Simulation summary

Task: estimate the HSE06@PBE result for Bi₂InGaO₆ [P-6m2, No. 187].
Answer: calculated band-gap energy 2.34 eV

Q: What does HSE give for Pb₃SnTi₂O₉ [Pmm2, No. 25] (remark: doubtful: the step to a band edge, which was taken from another method's bands, may not hold here)?
A: The calculated band-gap energy is 3.46 eV.

Task: estimate the GLLB-SC result for ScInN₂ [P-6m2, No. 187] (+3.6% uniaxial strain along [0001]).
Answer: calculated band-gap energy 1.24 eV

As measured, unstrained Sc2O3 (Ia-3) has a band gap of 5.9 eV (single crystal).
Task: estimate the HSEsol result for Sc₂O₃ (scandium sesquioxide) [R-3c, No. 167] (on the lattice of In2O3).
Answer: calculated band-gap energy 5.61 eV